First-principles data

hybrid DFT (HSE06) run on Ba1 Ga1 Pt1 (space group No. 129), (1 0 0) face, 11.6 Å thick layer finished: E_vac − EF = 2.73 eV
DFT (LDA) run on RhSb2 (space group P21/c), (001) surface, 6.0 Å film finished: E_vac − EF = 4.48 eV
mTASK run on Bi1 Si1 Te3, neutral Te antisite on the Bi site in a sheet, supercell size: 30 atoms finished: E_vac − EF = 3.88 eV
DFT (PBEsol) run on C2 Hf2 N1 Zr1 (space group No. 164), (10-10) face, 11.3 Å thick layer finished: E_vac − EF = 4.34 eV
DFT (PBEsol) run on Au1 Nb8 (space group No. 139), (1 0 1) face, 9.5 Å thick layer finished: E_vac − EF = 3.73 eV
vdW-DF run on Ga2 La1 Pd2 Sc1 (space group No. 164), (10-10) face, 7.7 Å thick layer finished: E_vac − EF = 3.37 eV
r2SCAN+rVV10 run on Cr1 Ir2 (space group No. 63), (0 0 1) face, 8.5 Å thick layer finished: E_vac − EF = 5.33 eV
hybrid DFT (HSE06) run on Ba1 Ga2 Ni2 (space group No. 139), (1 0 0) face, 6.2 Å thick layer finished: E_vac − EF = 3.21 eV
hybrid DFT (HSE06) run on Al3 Cu2 Sr4 (space group No. 12), (1 1 0) face, 15.5 Å thick layer finished: E_vac − EF = 2.59 eV
DFT (PBEsol) run on Ta6W5Mo (space group Immm), (010) surface, 6.8 Å film finished: E_vac − EF = 4.88 eV
mBEEF run on Ge1 Ni3 Si1 (space group No. 187), (11-20) face, 11.4 Å thick layer finished: E_vac − EF = 5.02 eV
hybrid DFT (HSE06) run on Au1 Cu1 Ni2 Sn4 (space group No. 164), (10-10) face, 10.5 Å thick layer finished: E_vac − EF = 4.44 eV